DFT results

With DFT (r2SCAN), we obtain for zinc-blende-type AlN alloyed with Ca and V at cation fractions of 25% and 12.5%, respectively (zero stress, one Al₃₀Ca₁₂V₆N₄₈ special quasirandom structure (SQS)) (remark: not checked against measurements) an energy relative to the rock salt phase of -200.0 meV per formula unit.